First-principles data

At the optB88-vdW level, intermetallic Mn2RuAl2Ga (space group I4mm) shows a density of states within about 0.4 eV of the Fermi energy of 0.793 states/eV per atom, an electron spin polarization in an energy window around EF of -50.59 % and a maximum spin magnetic moment on a single atom of 2.410 μ_B.